DFT results

* 4H-SiC(000-1) with bilayer steps and hydrogen termination, band of the Si-H stretch of SiH bonded to three C (2 modes per cell) at the reacting site before the step H* + H* → H2(g) (at two neighbouring atoms of a step's edge (Si-H and Si-H); with very narrow terraces), cell covering 2.6 square nanometres: rev-vdW-DF2 average bond length for the stretching mode 1.508 Å
* vacuum-separated Hf0.5Zr0.5O2 (100) slab containing 6 cation layers and constructed from the monoclinic structure (space group P21/c), Hf and Zr occupying alternate planes, O adatoms in a peroxide configuration, 2 per side per 27 Å² surface cell: HSE06 on r2SCAN+rVV10 geometries (remark: not checked against measurements; the k-mesh can miss a band edge) EA (bulk band edge, mean of both faces) 4.74 eV
* RuAl (CsCl prototype), Σ5 (310)[001] symmetric tilt grain boundary, interstitial H, 1 solute atom per 0.84 nm²: PBEsol (remark: not checked against measurements) change in Griffith work of interfacial separation per solute atom (Rice-Wang, negative if embrittling), solute at the energetically preferred site on either fracture surface -0.65 eV
* Cl/Si(110), neutral Ge atom on Si's site, cell cross-section 1.25 nm² parallel to the surface: RPBE//r2SCAN+rVV10 (remark: r2SCAN+rVV10 missed its lab check; includes the strain of a crowded layer) ΔE_seg from layer 6 to the surface layer, negative when the atom prefers the surface layer 0.34 eV, ΔE_seg from layer 6 to layer 2, negative when the atom prefers layer 2 0.02 eV, E(layer 3) − E(layer 6) 0.01 eV, energy change on moving the atom from the sixth to the fourth layer 0.00 eV
* polar orthorhombic (Pca21) Hf0.5Zr0.5O2 with Ca on 3.12% of the cation sites and compensating vacancies on 1.56% of the O sites, clamped to the polar phase's (111) plane at -3% biaxial strain, in its own lowest orientation, one quasi-random Zr16Hf15CaO63 cell: PBEsol (remark: not checked against measurements) minimum pseudocubic lattice parameter 5.006 Å, intermediate axis length of the pseudocubic unit cell 5.027 Å, pseudocubic long-axis length 5.177 Å
* the gas-phase reaction TaO(OMe)3 → TaO(OMe)2 + OMe: CCSD(T)//PBE0-D3(BJ) (remark: not checked against measurements) bond dissociation enthalpy (BDE) at 298 K 483.5 kJ mol⁻¹
* rhodium metal (Fm-3m), free-standing (100) nanofilm (thickness 1.14 nm), slab of 6 atomic layers, ordered F adlayer (6.9 atoms/nm²) on the top surface, 300 K, transport along [001]: PBEsol on rescaled r2SCAN geometries (remark: not checked against measurements) width-normalized ballistic conductance at ΔE_F = -0.2 eV 22.5 G₀/nm, width-normalized ballistic conductance at ΔE_F = -0.1 eV 21.8 G₀/nm, width-normalized ballistic conductance at ΔE_F = +0.1 eV 20.6 G₀/nm, width-normalized ballistic conductance at ΔE_F = +0.2 eV 20.7 G₀/nm
* aqueous cleavage of the In-O bond of [In(OH)3-OSi(OH)3]⁻ (a cluster model of a silicate of In) by F⁻, +3 explicit H₂O, c(etchant) = 1 mol/L, metal first coordinates the entering group, alternative to the most favorable path found: ωB97M-V/C-PCM//B3LYP-D4 (remark: this method missed its lab check; continuum solvation is poor at so high a charge; the metal has fewer neighbors than in many solids, so may react far more easily than its film; the metal may hold too few waters; ωB97M-V's barriers on metals are below measured ones; forms with a further bridge, which can be much lower, were left out) ΔG‡ at 25 °C (maximum rise in G from the reactants or any prior minimum) 31.4 kJ mol⁻¹
* wurtzite InN (P63mc), C on In's site: DD-RSH-CAM r_min(C–N), charge state q = +1 1.41 Å, off-center displacement of C (charge state +1) 0.69 Å
* Si(nPr)Cl3 adsorbed on α-cristobalite SiO2(101) with 2.4 OSiMe3 and 2.4 OH per nm², associative (non-dissociative) adsorption at 0.61 nm⁻²: r2SCAN+rVV10 (remark: not checked against measurements; one of several forms of this termination) E_ads (negative for stable adsorption) -0.57 eV
* monoclinic P21/c HfO2 with 6.25% cation-site Ni doping and 3.12% of O sites vacant for charge compensation, no applied stress, one SQS realization with cell contents Hf30Ni2O62: PBEsol (remark: not checked against measurements) minimum pseudocubic lattice parameter 5.101 Å, intermediate axis length of the pseudocubic unit cell 5.153 Å, pseudocubic long-axis length 5.275 Å
* hexagonal boron nitride, substitutional iron on the boron site (Fe_B): r2SCAN+rVV10 r_min(Fe–N), charge state q = 0 1.83 Å, off-center displacement of Fe (charge state 0) 1.08 Å, r_min(Fe–N), charge state q = -1 1.87 Å, off-center displacement of Fe (charge state -1) 1.27 Å, r_min(Fe–N), charge state q = -2 1.92 Å, off-center displacement of Fe (charge state -2) 1.46 Å
* aqueous-phase silicon–nitrogen bond hydrolysis assisted by H2SO4 in silicon nitride modeled as the Si(NHSiH3)3-NH2 cluster, 1 M pre-complexed etchant, +3 explicit H2O, associative route: PBE0-D3(BJ)/SMD//B3LYP-D4 (remark: this method missed its lab check) free energy of the pre-reaction complex with respect to the isolated reactants at 25 °C -27.7 kJ mol⁻¹, activation free energy from the separated reactants to the first transition state (Si–O bond formation) at 25 °C 14.9 kJ mol⁻¹, Gibbs energy change from the separated reactants to the first intermediate (adduct) at 25 °C -0.6 kJ mol⁻¹, ΔG of TS2 vs. separated reactants (H transfer, 25 °C) 6.2 kJ mol⁻¹, G(INT2, adduct) − G(separated reactants) at 25 °C -2.2 kJ mol⁻¹, Gibbs free energy of the third intermediate (adduct) relative to the separated reactants at 25 °C -39.6 kJ mol⁻¹
* reaction Si(CH3)(OC(CH3)(CHC(CH3)(O)))* → acac* + SiCH3* on Ru(0001), acac: acetylacetonate: r2SCAN+rVV10//rev-vdW-DF2 (remark: not checked against measurements) ΔE_r (each adsorbed species calculated separately) -0.08 eV
* clean W(110) surface, reaction [C4H7O]* + HfCp2Me2 → Me* + [C4H7O]Hf(C5H5)2Me* (HfCp2Me2 = bis(cyclopentadienyl)dimethylhafnium) at a full inhibitor layer of butanal (bound by butanal → C4H7O* + ½ H2; 4.0 per nm²), less one molecule per cell,, cell footprint 1.48 nm²: rev-vdW-DF2//r2SCAN+rVV10 (remark: not checked against measurements) transition-state energy relative to the separated reactants 0.38 eV, activation energy E_a referenced to the adsorbed state 1.14 eV, reaction energy to the adsorbed products, relative to the separated reactants -1.07 eV
* SiF2 on a NiSi(010) surface terminated by both Ni and Si atoms (indexed with b < a < c): rev-vdW-DF2 (remark: some starts fell apart, so it may be short-lived) ΔZPE of adsorption 0.06 eV, q_Bader(ads) -0.12 e, Δφ on adsorption at 1.16 nm² per adsorbate 0.33 eV, highest adsorbate normal-mode frequency (harmonic approximation) 852 cm-1
* the aqueous cleavage of the Si-Si bond of SiH2(OH)-Si(GeH3)3 (a cluster model of SiGe) by HF2⁻, 3 further explicit waters, etchant at 1 mol/L, associative path: r2SCAN-D4/SMD//B3LYP-D4 (remark: this method missed its lab check) Gibbs free energy of the product complex relative to the separated reactants at 25 °C -81.2 kJ mol⁻¹
* elementary step Al(C2H5)3* → Al(C2H5)2* + C2H5* over the Al termination of Al3Ti(110) in the presence of preadsorbed iodine (6.4 atoms/nm²), 1.4 nm² of surface per periodic cell: harmonic transition-state theory on r2SCAN+rVV10//rev-vdW-DF2 (remark: the same calculation in rev-vdW-DF2 missed its lab check on clean surfaces' barriers; the barrier may be too high, as the path starts above the reactants' lowest state; may be too fast, as any rise to the separated fragments isn't counted) log10 of the forward rate coefficient in s⁻¹ at 200 °C -11.0, log10 of the forward rate coefficient in s⁻¹ at 300 °C -7.2, log10 of the forward rate coefficient in s⁻¹ at 400 °C -4.6, log10 of the reactive sticking coefficient at 300 °C, neglecting site blocking by the layer -18.6
* fourth transition state in the aqueous cleavage of the Si-N bond of Si(OH)3-NH2 (a cluster model of silicon nitride) by water, 6 further explicit waters, in pure water, associative path; at this point: Si-N breaks: B3LYP-D4/C-PCM r(Si–N_leaving) 2.565 Å, imaginary frequency (absolute value) 90 cm-1
* LiMg2Ga (Fm-3m), DFT-r2SCAN optimised crystal structure: LAK ρ₀λ product (constant mean free path approximation) 21.0 ×10⁻¹⁶ Ω m²
* ferroelectric orthorhombic hafnia, diffusion of interstitial nitrogen, path: the lowest for long-range travel along one line, charge -3: HSE06 (remark: depends on the cell's size; a rival form or path lies close; not checked against measurements) ΔV_m (> 0 if the migration barrier rises under compression) -2.8 Å³, biaxial strain sensitivity of the activation energy for migration, (001) plane, tension positive 149 meV/%, change in migration barrier per unit tensile strain, uniaxial stress along [100] 76 meV/%
* tetragonal polymorph of HfO2 (P42/nmc) with 6.25% of its cation sites taken by Y and 6.25% by Nb, no applied stress, one SQS realization with cell contents Hf28Y2Nb2O64: r²SCAN (remark: not checked against measurements) minimum pseudocubic lattice parameter 5.080 Å, intermediate axis length of the pseudocubic unit cell 5.091 Å, pseudocubic long-axis length 5.210 Å
* aqueous ligand exchange reaction [SnF2(OH)4]²⁻ + HF → [SnF3(OH)3]²⁻ + H2O: ωB97M-V/C-PCM//B3LYP-D4 with no outer waters (remark: not checked against measurements, and ωB97M-V/SMD's mean absolute error on binding constants is 8.1 log units) log_10 K (25 °C) 11.1
* gallium arsenide, substitutional titanium on the gallium site (Ti_Ga), μ_tot(q = 0) = 1 μB, μ_tot(q = -1) = 2 μB: DD-r2SCAN (remark: such values missed their lab check) vertical emission energy for radiative electron capture at charge state 0 0.13 eV, vertical photoionisation energy for electron release from charge state -1 0.29 eV, photon energy of vertical emission on hole capture at charge -1, if radiative 1.05 eV, vertical optical ionization energy, hole to the valence band, initial charge state 0 1.22 eV